Crystal & Symmetry & System & Theory & Result \\
\hline
chalcopyrite copper aluminum selenide & I-42d & temperature: 600, bands: hse06, carriers: holes, doping: 19 & r2SCAN's bands fitted to HSE06's (without spin-orbit coupling) & HSE06 band gap of the band structure used 2.28 eV \\
AgInS2 & Pna21 & - & r²SCAN & G 15 GPa; Young's modulus 41 GPa \\
triclinic nickel(II) metavanadate & - & - & Boltzmann equation in r2SCAN+U & relative contribution of phonon coherences to the lattice thermal conductivity at room temperature (BTE, r2SCAN+U) 9.00 %; mean fractional linewidth ⟨Γ/ω⟩ at room temperature from the r2SCAN+U phonon Boltzmann equation 1.70 % \\
ordered Mg₀.₅Zn₀.₅Te₀.₅Se₀.₅ & R3m & - & HSE06+D3 & theoretical minimum direct energy gap 2.66 eV; calculated density 4.63 g/cm^3; signed distance to the hull of all other phases (positive above) 73 meV/atom \\